DFT results

* EI fragmentation Cu(NH2)2 + e⁻ → [NH2]⁺ + Cu(NH2) + 2e⁻ (gas phase): CCSD(T)//ωB97X-D3(BJ) (remark: not checked against measurements) thermodynamic energy threshold E_thr at 0 K 13.77 eV
* gas-phase ion-pair formation e⁻ + Cu(OMe) → Cu⁻ + OCH3⁺ (rearranged) + e⁻: CCSD(T)//ωB97X-D3(BJ) (remark: not checked against measurements) thermodynamic energy threshold E_thr at 0 K 8.57 eV